Calculated properties

amorphous InZnO_x (In/Zn = 1/1), O atom (bonded to 3 In and 1 Zn; 3.98 Å from the defect) at interstitial H (charge +1; as a hydroxyl; nearest metals Zn at 2.5 Å, Zn at 2.5 Å, In at 2.7 Å, In at 3.0 Å and In at 3.0 Å) by r2SCAN (remark: not checked against measurements; a learned potential made the glass; without the cell's charged background, about 0.2 eV higher per unit of positive charge; with the core hole its sign may differ) -> initial-state ΔBE(O 1s) vs. the O mean in the defect-free film 0.28 eV, defect-induced initial-state shift in the O 1s binding energy of the same atom -0.12 eV
Ir (No. 225), Ga randomly substituted for Ir, 2.9 per 100 lattice sites by PBEsol -> typical dNN(Ga–Ga) 4.49 Å, typical shortest Ga–Ir distance for each Ga atom 2.69 Å, typical dNN(Ir–Ir) 2.70 Å
amorphous multicomponent oxide with In, Ga and Zn cations in a mole ratio of 1:1:2, O atom (neighbours Zn at 1.96 Å (which has 3 O), Ga at 2.03 Å (3 O), In at 2.13 Å (5 O), Zn at 2.19 Å (4 O); 2.96 Å from the defect) at an O vacancy (charge 0; the missing O was bonded to 2 In, 1 Ga and 1 Zn; nearest metals Ga at 1.6 Å, In at 1.9 Å, Zn at 2.3 Å, In at 2.7 Å and Ga at 3.0 Å) by LAK with a full core hole on r²SCAN geometries (remark: such values missed their lab check; a learned potential made the glass; includes a lasting rearrangement of the glass) -> O K-edge onset energy relative to that of the same atom in the defect-free cell -0.42 eV, O K-edge NEXAFS centroid shift referenced to the same atom without the defect -0.26 eV
gas-phase ion-pair formation e⁻ + SiCl3(iPr-amd) → SiCl3⁻ + iPr-amd⁺ (rearranged) + e⁻, iPr-amd: N,N'-diisopropylacetamidinato by r²SCAN-D4//ωB97X-D3(BJ) (remark: not checked against measurements) -> 0 K thermochemical threshold energy 6.89 eV
α-Al2O3 (R-3c), N on O's site next to interstitial Cu, charge +2, spin 1, about C1 symmetry, nucleus: O with 4 Al at 1.90 to 2.09 Å and 1 Cu at 1.94 Å, 1.94 Å from the atom with the most spin, mean of 2 alike by r²SCAN on HSE06 geometries (remark: the sign means little, as η is near 1) -> ¹⁷O quadrupole coupling constant 2.75 MHz
amorphous multicomponent oxide with In, Ga and Zn cations in a mole ratio of 3:1:1, In atom (bonded to 5 O; to 6 O without the defect; 2.47 Å from the defect) at an O vacancy (charge +2; the missing O was bonded to 3 In and 1 Zn; nearest metals In at 2.5 Å, In at 2.6 Å, Zn at 2.7 Å, In at 2.9 Å and In at 3.4 Å) by r2SCAN (remark: not checked against measurements; a learned potential made the glass; without the cell's charged background, about 0.2 eV higher per unit of positive charge; with the core hole its sign may differ) -> initial-state ΔBE(In 1s) vs. the In mean in the defect-free film 0.61 eV, defect-induced initial-state shift in the In 1s binding energy of the same atom 0.44 eV
hydroxylated (1̄11) face of monoclinic-phase HfO₂ with singly coordinated OH at 2.3 nm⁻² and bridging OH at 2.3 nm⁻², band of the Hf-O stretch of OH bonded to Hf and In (mixed with the symmetric In-C stretch of CH3 bonded to In; In-O stretch of OH bonded to Hf and In; one mode per cell) at the reacting site after the step O-H* + InMe3 → O-InMe2* + CH4, 1.3 nm² cell by rev-vdW-DF2 (remark: such values missed their lab check in r2SCAN+rVV10; the product may have lower forms; less sure, as it couples to atoms that were held) -> band position (harmonic approximation) 466 1/cm
clean Au(111), ordered monolayer of the phosphonic acid C11H23O3P (R-PO(OH)2 → RPO3H* + ½ H2, R = undec-10-enyl) by r²SCAN+rVV10 on rev-vdW-DF2 geometries (remark: not checked against measurements; without the herringbone reconstruction; a small difference, which magnifies errors) -> incremental reaction energy per added molecule (3.43 → 3.92 nm⁻², negative if exothermic) -1.2 eV, incremental reaction energy per added molecule (3.92 → 4.58 nm⁻², negative if exothermic) -2.0 eV
bromine transfer to the surface (TiBr₄* → TiBr₃* + Br*) on Si-terminated C54-TiSi₂(111) with an initial H adatom density of 17.6 nm⁻², 1.36 nm² cell by r²SCAN+rVV10//rev-vdW-DF2 (remark: the same calculation in rev-vdW-DF2 missed its lab check on clean surfaces' barriers; the layer has a lower arrangement that the search missed; the surface itself rearranges; the search may have missed a lower arrangement of the layer; may include a further rebuilding of the surface) -> apparent activation energy relative to the gas-phase reactant 0.20 eV
Nb(111) surface (No. 229), 16.2 Å slab, relaxed in the 1×1 cell, cut between atomic planes 0.95 Å apart, for the Nb atom 1.49 Å below the outermost atom by r2SCAN (remark: r2SCAN probably overstates the clean faces' magnetism) -> outward relaxation relative to the bulk-terminated position 0.04 Å, displacement parallel to the surface from the ideal bulk site 0.00 Å, q_Bader 0.21 e, closest Nb–Nb separation 2.819 Å, local magnetic moment 0.13 μB
amorphous Ga-Zn oxide (Ga:Zn = 1:5), O atom (neighbours Ga at 1.81 Å (which has 4 O), Zn at 1.96 Å (4 O), Zn at 2.08 Å (5 O)), defect-free, quenched sample 6, rearranged to a lower form, 1 eV broadening, energy scale calibrated to ZnO's measured peak by LAK with a full core hole on r²SCAN geometries (remark: not checked against measurements; a learned potential made the glass) -> oxygen K-shell absorption cross-section σ at the spectrum's only peak 1.05 Mb
an O vacancy near the interface of orthorhombic Hf0.5Zr0.5O2(100) on amorphous Al2O3, 1.0 Å into the amorphous Al2O3 from interface 2, at a site bonded to 2 Al + 1 Zr, Fermi level at the VBM of orthorhombic Hf0.5Zr0.5O2, against O2 molecules by HISS (remark: one site in one model; a lower structure may be missing; not checked against measurements) -> E_f (q = +2) -1.70 eV
amorphous multicomponent oxide with In, Ga and Zn cations in a mole ratio of 2:3:1, O atom (bonded to 1 In and 2 Ga at 1.80 to 2.10 Å), defect-free, quenched sample 6 by HSE06 on r²SCAN geometries (remark: such values missed their lab check; a learned potential made the glass) -> C_Q(¹⁷O) 4.91 MHz
bare, unpassivated (101) surface of the anatase polymorph of TiO₂, F atom (in C4F6; bonded to C; F-C 1.30 Å) of reacted hexafluorobutadiene (rearranged), coverage 0.86 per nm² by r²SCAN on r²SCAN+rVV10 geometries (remark: other products may be lower) -> ground-state q_Bader(F) -0.65 e, Bader charge of F with the core hole (hole charge included) 0.07 e, Bader electron gain ΔN of the adsorbate in response to core ionization (overestimates the transferred charge) 0.06
amorphous InZnO_x (In/Zn = 1/5), O atom (of a hydroxyl; neighbours Zn at 1.93 Å (which has 4 O), Zn at 1.97 Å (4 O); H at 0.982 Å; 0.98 Å from the defect) at interstitial H (charge +1; as a hydroxyl; nearest metals Zn at 2.4 Å, Zn at 2.6 Å, Zn at 2.6 Å, Zn at 2.8 Å and Zn at 2.9 Å), 1 eV broadening, energy scale calibrated to ZnO's measured peak by r²SCAN with a full core hole (remark: not checked against measurements; a learned potential made the glass; includes a lasting rearrangement of the glass) -> oxygen K-shell absorption cross-section σ at the spectrum's only peak 1.24 Mb
beta-Ga₂O₃ (No. 12), substitutional iron on the gallium site paired with substitutional indium on the gallium site (FeGa–InGa), charge +1, spin 2, on the Ga site with 6 O at a mean 2.00 Å and the Ga site with 6 O at a mean 2.00 Å, about C1 symmetry, nucleus: Ga with 4 O at 1.82 to 1.89 Å, 3.39 Å from the atom with the most spin by r²SCAN on HSE06 geometries (remark: the ground state is unsure; the isotropic part lacks core polarization; in a test radical the isotropic part was over 25% off the all-electron value) -> A_iso(⁶⁹Ga) 8.12 MHz, b(⁶⁹Ga) (axial hf term, A∥ = a + 2b) 0.99 MHz
ZrSSe on HfSe₂ with the Se plane at the interface (Se-Zr-S upward), sliding from AbC AbC to AbC BcA stacking, sites lettered from the bottom, anions in capitals, strained to a common lattice by rev-vdW-DF2 (remark: not checked against measurements; sensitive to the choice of valence shells) -> interlayer binding energy for AbC AbC stacking 20.38 meV Å⁻², barrier for layer sliding away from the AbC AbC registry 37.09 meV per unit cell, areal sliding energy barrier out of AbC AbC stacking 3.089 meV Å⁻², sliding energy barrier from AbC BcA stacking 2.75 meV per unit cell, peak interlayer shear stress out of AbC AbC stacking 559 MPa
2×1-reconstructed Si(100) slab with both atoms of every dimer singly F-terminated, surface Si atom (bonded to 3 Si, and to N of the adsorbate; 1.4 Å below the adsorbate-free surface's top heavy atom) beside reacted ZrCp(NMe2)3 (split into C9H17FN2Zr (with F from the slab, on F) and C2H6N (on Si)), coverage 0.85 per nm² by r²SCAN ΔSCF on r²SCAN+rVV10 geometries (remark: its lab check passed, but had no case like this; other products may be lower) -> Si 2p3/2 initial-state shift vs. the substrate line 0.13 eV
WC (P-6m2), free-standing 1.86 nm diameter [2-1-10] nanowire, 76 atoms per repeat, as W38C38 by RPBE on rescaled r²SCAN geometries -> maximum atomic magnetic moment 0.40 μB, min. on-site moment μ_min (negative if antiparallel to μ_max) -0.25 μB, sum of local magnetic moments per 76-atom cell 0.35 μB
excess helium atom in a-Ti₃₇Al₂₇C₃₆, in one cell, at the highest saddle of the easiest endless path, with nearby atoms Ti 1.80, Al 2.16, Al 2.36 Å away by r2SCAN (remark: a learned potential made the glass) -> Bader charge on He -0.16 e, estimated partial volume per He atom 8.9 Å3, maximum host-atom displacement (Al atom) 0.61 Å
H at an interstitial site in amorphous In-W-Zn oxide (In:W:Zn = 3:1:2 at. ratio) by HSE06 (remark: a learned potential made the glass; not checked against measurements) -> σ(Em,min) over sites, proton hop to another O, q = +1 0.29 eV, σ(Em,min) over sites, metal-bound H → OH, q = -1 0.28 eV
OH-terminated α-cristobalite SiO₂(101) bearing 4.9 single Si–OH groups per square nanometer, C atom (in C2H6O2Sb; bonded to 3 H and C) of the adsorbed product of the step O-Sb(OEt)2* + H2O → O-Sb(OH)(OEt)* + EtOH (earlier: Sb(OEt)3 binds at O-H and loses OEt as EtOH), coverage 0.61 per nm² by HSE06 ΔSCF on r²SCAN+rVV10 geometries (remark: not checked against measurements; the product may have lower forms; less sure, as electrons probably drifted into a level that the hole pulls down) -> core-level C 1s binding-energy shift (relative to C bonded to 3 H and C in gaseous Sb(OEt)3) 0.14 eV
TaN (No. 187), interstitial argon (Arᵢ), most stable site, Ar takes a site of N and pushes that atom out, Ar next to 6 Ta and 4 N, host N displaced off the lattice sites by r2SCAN -> Bader charge on Ar -0.44 e, Ar Bader volume 12.0 Å3
clean Ru(0001), band of the antisymmetric deformation of CH3 bonded to N (the lower in wavenumber of 2 such; 2 modes per cell) at the reacting site before the step NMe2* → MeN=CH2* + H* (earlier: NMe2 is adsorbed alone), 1.0 nm² cell by rev-vdW-DF2 (remark: such values missed their lab check in r2SCAN+rVV10) -> harmonic band position averaged over modes with intensities as weights 1325 1/cm